{"compound": "hexagonal Ba2NiSi3", "space_group": "P-62m", "method": "r2SCAN", "Tc with μ* = 0.10 [K]": 0.39, "Tc with μ* = 0.16 [K]": 0.00}
{"compound": "rhombohedral Ga2S3", "space_group": "R-3m", "system": "mobile electrons", "method": "HSE06+SOC", "S at carrier concentration 1e+18 cm⁻³ and T = 900 K [uV/K]": -514, "S at carrier concentration 1e+19 cm⁻³ and T = 900 K [uV/K]": -387, "S at carrier concentration 1e+20 cm⁻³ and T = 900 K [uV/K]": -202, "S at carrier concentration 1e+21 cm⁻³ and T = 900 K [uV/K]": -72}
{"compound": "rhombohedral Bi2GeS4", "space_group": "R-3m", "system": "mobile electrons", "method": "HSE06+SOC", "S at carrier concentration 1e+18 cm⁻³ and T = 900 K [uV/K]": -189, "S at carrier concentration 1e+19 cm⁻³ and T = 900 K [uV/K]": -313, "S at carrier concentration 1e+20 cm⁻³ and T = 900 K [uV/K]": -152}
{"compound": "tetragonal Al2GeTe", "space_group": "I-42d", "method": "r²SCAN+rVV10", "mean onsite force constant of the aluminum atoms [N/m]": 130, "mean onsite force constant of the germanium atoms [N/m]": 172, "mean onsite force constant of the tellurium atoms [N/m]": 113}